Computed values

[DFT (PBEsol)] Th at the Σ5 (001) twist GB in fcc Ir, areal solute density 1/0.74 nm⁻² (remark: the same calculation in r2SCAN missed its lab check): segregation energy from a substitutional site in bulk Ir (negative if bound) (most stable site) = -2.20 eV